First-principles data

- orthorhombic Pb3HfNb2O9 (lead hafnium niobium oxide) [Cmmm], (001)-plane biaxial strain: -0.5%: PBEsol D(E) averaged from about 0.4 eV below to about 0.4 eV above EF 0.312 states/eV per atom, total energy per atom referenced to zero strain 0.898 meV atom⁻¹, mean biaxial stress (tension positive) -1.986 GPa
- monoclinic FeMnO2 (iron manganese oxide) [C2/m]: PBE (remark: doubtful) D(E) averaged from about 0.4 eV below to about 0.4 eV above EF 0.663 states/eV per atom
- rhombohedral intermetallic W3Ta3Co7 [R3m]: PBE D(E) averaged from about 0.4 eV below to about 0.4 eV above EF 1.139 states/eV per atom
- cubic intermetallic Ti6Ni7Ga16 [Fm-3m], P = 1.5 GPa: PBE D(E) averaged from about 0.4 eV below to about 0.4 eV above EF 0.429 states/eV per atom
- trigonal AlInSb2 (aluminum indium antimonide) [P3m1]: PBEsol D(E) averaged from about 0.4 eV below to about 0.4 eV above EF 0.407 states/eV per atom
- hexagonal Ta5P6 (tantalum phosphide) [P63/mcm], uniaxially strained by +3% along [11-20]: PBE D(E) averaged from about 0.4 eV below to about 0.4 eV above EF 0.424 states/eV per atom, total energy per atom referenced to zero strain 8.343 meV atom⁻¹, σ (uniaxial, tension positive) 5.339 GPa
- TiCo6Ge6 [P6/mmm], -1.5% biaxial strain in the (0001) plane: PBEsol D(E) averaged from about 0.4 eV below to about 0.4 eV above EF 0.772 states/eV per atom, total energy per atom referenced to zero strain 7.260 meV atom⁻¹, mean biaxial stress (tension positive) -5.925 GPa
- monoclinic WV3SeTe7 [Pm], (001)-plane biaxial strain: +0.5%: r2SCAN D(E) averaged from about 0.4 eV below to about 0.4 eV above EF 0.626 states/eV per atom
- HfMoSi [Pnma], +3.38% shear strain between [100] and [010]: PBE D(E) averaged from about 0.4 eV below to about 0.4 eV above EF 0.433 states/eV per atom
- CdS [P-6m2]: rSCAN D(E) averaged from about 0.4 eV below to about 0.4 eV above EF 0.105 states/eV per atom
- monoclinic Re4SSe5Te2 [Pm]: PBE+D3(BJ) D(E) averaged from about 0.4 eV below to about 0.4 eV above EF 0.300 states/eV per atom
- orthorhombic OsRh3B8 (osmium rhodium boride) [Amm2]: PBE D(E) averaged from about 0.4 eV below to about 0.4 eV above EF 0.409 states/eV per atom